DFT results

Task: estimate the DFT-HSE06 result for a two-dimensional structure of zirconium diiodide (ZrI2).
Answer: lattice constant a 3.736 Å, lattice constant b 6.876 Å and height between the outermost atoms 4.376 Å